{"formula": "Li4SiGeS6", "sg": "P1", "xc": "HSE06", "average electron effective mass [m0]": 1.18}